First-principles data

crystal	symmetry	functional	isochoric specific heat at 298 K [J/(g K)]
orthorhombic V4YLa3O16	No. 21	DFT (r2SCAN)	0.466
rhombohedral BaPdP2O8	No. 148	DFT (r2SCAN)	0.459
tetragonal CdHgMg2Se4	No. 121	r²SCAN+rVV10	0.278
monoclinic GeSbP	No. 6	r²SCAN+rVV10	0.304